Simulation summary

| crystal | system | theory | remark | total energy difference with respect to the Pca2_1 ferroelectric film [meV per formula unit] |
|---|---|---|---|---|
| antipolar orthorhombic (Pbca) ZrO2 with Ca on 3.12% of the cation sites and compensating vacancies on 1.56% of the O sites | clamped to the polar phase's (111) plane at -2% biaxial strain, in its own lowest orientation, one quasi-random Zr31CaO63 cell | HSE06 on r²SCAN+rVV10 geometries | not checked against measurements | -13.2 |